Q: What does DFT (r2SCAN) give for a neutral O interstitial in CsMnVCl6 (space group P312) (27-atom cell) (remark: doubtful)?
A: The mean density of states in a window of roughly ±0.4 eV centred on E_F is 0.452 states/eV per atom and the total magnetization of the cell is 21 μ_B.

Task: estimate the DFT (r2SCAN) result for the (110) surface of HfZrBi (space group I4mm) (7.9 Å film).
Answer: mean density of states in a window of roughly ±0.2 eV centred on E_F 1.091 states/eV per atom

Q: What does DFT (PBEsol) give for the (100) surface plane of AuPd4Sc (space group Cmmm, #65) (8.0 Å thin film)?
A: The mean density of states in a window of roughly ±0.2 eV centred on E_F is 0.519 states/eV per atom.

Task: estimate the hybrid DFT (HSE06) result for the (010) surface plane of PS4Sc5 (space group Immm, #71) (10.3 Å thin film) (remark: doubtful: it includes the strain energy of another functional's geometry).
Answer: surface energy 0.64 J m-2

Q: What does hybrid DFT (HSE06) give for the (100) surface plane of CdPb3S4 (space group Imm2, #44) (4.1 Å thin film)?
A: The mean NN distance is 2.565 Å, the distance between the top and bottom atomic planes of the slab is 4.204 Å and the smallest interatomic separation is 2.440 Å.

Q: What does hybrid DFT (HSE06) give for the (010) surface plane of GeO4Sr2 (space group Fddd, #70) (7.8 Å thin film)?
A: The theoretical VBM–CBM gap is 3.94 eV.

Q: What does PET-OMat-S (machine-learned potential) give for Sn substituting for In (site 3 of 5) in In5P2Sb3 (space group Cm) (1 in 15)?
A: The energy of substitution is 0.52 eV.

Task: estimate the r²SCAN+SOC result for neutral antisite arsenic on the tellurium sublattice (AsTe) (site 1 of 2) in AsTe2Tl (space group R3m, #160) (28-atom supercell, referenced to the pure elements) (remark: doubtful: it includes the strain energy of another functional's geometry).
Answer: formation energy 0.63 eV

Task: estimate the DFT-LDA result for the (110) surface plane of AuC2Na (space group P4/mmm, #123) (10.5 Å thin film).
Answer: surface energy 0.25 J m-2

Task: estimate the DFT (PBEsol) result for the (110) surface plane of AgAlCoTi (space group P4mm, #99) (12.1 Å thin film).
Answer: mean density of states in a window of roughly ±0.2 eV centred on E_F 0.771 states/eV per atom

Task: estimate the hybrid DFT (HSE06) result for MgO4Ti2 (space group Cmcm, #63).
Answer: mean density of states in a window of roughly ±0.4 eV centred on E_F 0.240 states/eV per atom

Q: What does MACE-MPA-0 (machine-learned potential) give for an arsenic substitutional on selenium (AsSe) (next to 6 Sn) in Se3Sn2Sr (space group P-3m1, #164) (on 1 of 12 sublattice sites)?
A: The energy of substitution is 1.13 eV.

Task: estimate the DFT (r2SCAN) result for a silver substitutional on lead (AgPb) in Pb6SrY (space group Fm-3m, #225) (on 1 of 24 sublattice sites) (remark: doubtful).
Answer: energy of substitution 0.43 eV

Task: estimate the rVV10 result for Ga8Sn (space group I4/mmm).
Answer: mean density of states in a window of roughly ±0.2 eV centred on E_F 0.383 states/eV per atom

Task: estimate the PBEsol+DMFT result for a manganese substitutional on titanium (MnTi) in B2 RuTi (25% Mn doping).
Answer: maximum PM-phase persistent d-shell moment 3.390 μ_B and largest instantaneous d-shell magnetic moment 3.612 μ_B

Task: estimate the r²SCAN0 result for a scandium substitutional on calcium (ScCa) in CaF4Pd (space group I4/mcm, #140) (on 1 of 4 sublattice sites).
Answer: theoretical electronic gap between occupied and empty levels 0.000 eV, total magnetization of the cell 1 μ_B and maximum spin magnetic moment on a single atom 0.432 μ_B

Q: What does DFT (PBEsol) give for the (11-20) surface plane of As3Cd2KMg2 (space group R-3m, #166) (4.4 Å thin film)?
A: The conduction band minimum below the vacuum level is 3.04 eV.

Task: estimate the r²SCAN+D3(BJ) result for a chlorine substitutional on sulfur (ClS) (site 5 of 6) in MoS6W2 (space group P1, #1) (on 1 of 24 sublattice sites).
Answer: cell length a 3.178 Å, unit cell dimension b 7.187 Å, length of lattice vector c 7.866 Å, mean dopant-site bond length (CN = 3) 2.532 Å and atomic volume change ΔΩ/Ω_0 0.481 %

Q: What does rMS-RPBEl give for AgBa4Rh2 (space group I-42d, #122)?
A: The mean density of states in a window of roughly ±0.4 eV centred on E_F is 0.481 states/eV per atom.

Q: What does DFT (PBEsol) give for GaInNSb (space group Pmn2_1, #31)?
A: The lowest Γ-point phonon frequency excluding acoustic modes (imaginary reported as negative) is 42.47 cm⁻¹.

Task: estimate the DFT-LDA result for the (001) surface of Na2TiO3 (space group C2/c) (10.0 Å film).
Answer: conduction band minimum below the vacuum level 2.03 eV

Q: What does r²SCAN+D3(BJ)-ATM give for the (110) surface plane of AlO2Rb (space group I-42d, #122) (7.9 Å thin film)?
A: The conduction band minimum below the vacuum level is 1.40 eV.

Task: estimate the DFT (r2SCAN) result for the (001) surface plane of CaIrP (space group P2_13, #198) (12.3 Å thin film).
Answer: mean NN distance 2.476 Å, distance between the top and bottom atomic planes of the slab 11.38 Å and smallest interatomic separation 2.206 Å

Task: estimate the DFT (PBEsol) result for a lead substitutional on platinum (PbPt) in tetragonal Pt2Si (on 1 of 16 sublattice sites).
Answer: mean density of states in a window of roughly ±0.4 eV centred on E_F 0.354 states/eV per atom